Calculated properties

orthorhombic TiCu2(001) slab in Cmcm, orthorhombic, TiCu2-terminated, with TiCu2 beneath by r²SCAN -> moment within spheres of topmost atoms (Ti) 0.69 μB
monoclinic Fe2(OH)3Cl(110) slab in C2/m, monoclinic, terminated by a half-occupied layer of Fe, with H beneath by r2SCAN+U -> moment within spheres of topmost atoms (Fe) 3.30 μB
GdRh2 in Fd-3m, (100) surface, ending in half a plane of Gd over 2 Rh by r²SCAN -> moment within spheres of topmost atoms (Gd) 7.11 μB
BaNiS2 in P4/nmm, (111) surface, ending in Ni over Ba by r²SCAN -> moment within spheres of topmost atoms (Ni) 0.01 μB
tetragonal EuRhGe3(100) slab in I4mm, tetragonal, EuRhGe3-terminated, with EuRhGe3 beneath by r²SCAN -> moment within spheres of topmost atoms (Eu) 6.82 μB
orthorhombic Mn3Ta2S8(010) slab in Pbam, orthorhombic, S-terminated, with Mn and S beneath by r²SCAN -> moment within spheres of topmost atoms (Mn) 3.26 μB
orthorhombic La2Fe2S5(010) slab in Cmc21, orthorhombic, FeS2-terminated, with S beneath by r²SCAN -> moment within spheres of topmost atoms (Fe) 3.37 μB
orthorhombic Sc3Fe2Si3(100) slab in Cmcm, orthorhombic, Sc3Fe2Si3-terminated, with Sc3Fe2Si3 beneath by r²SCAN -> moment within spheres of topmost atoms (Fe) 2.49 μB
RbNa2NiO2 in I4/mmm, (101) surface, ending in half a plane of Rb over Na by r²SCAN (remark: The ionisation energy lies outside the usual range, so it may be wrong) -> moment within spheres of topmost atoms (Ni) 0.82 μB
orthorhombic AlCrSe3(010) slab in Cmc21, orthorhombic, Se-terminated, with Se and Al beneath by r2SCAN+rVV10 -> moment within spheres of topmost atoms (Cr) 2.93 μB
AlV2O4 in I41/amd, (001) surface, ending in half a plane of V2O4 over Al by r²SCAN -> moment within spheres of topmost atoms (V) 0.87 μB
NaMnF4 in P21/c, (010) surface, ending in F over F and NaMn by r2SCAN+U -> moment within spheres of topmost atoms (Mn) 3.20 μB
cubic Cr4GeS8(110) slab in F-43m, cubic, terminated by S (out of CrS2), with CrS (out of CrS2) and Cr2GeS4 beneath by r²SCAN -> moment within spheres of topmost atoms (Cr) 2.61 μB
cubic HfTaFe4(110) slab in F-43m, cubic, terminated by a half-occupied layer of Fe, with HfTaFe2 beneath by r²SCAN -> moment within spheres of topmost atoms (Fe) 2.84 μB, moment within spheres of topmost atoms (Hf) 0.45 μB, moment within spheres of topmost atoms (Ta) 0.77 μB
Ca4FeN4 in Ibca, (101) surface, ending in half a plane of N over CaN by r²SCAN -> moment within spheres of topmost atoms (Fe) 1.74 μB
orthorhombic VWO4(100) slab in Cmmm, orthorhombic, O-terminated, with VWO2 beneath by r²SCAN -> moment within spheres of topmost atoms (V) 1.00 μB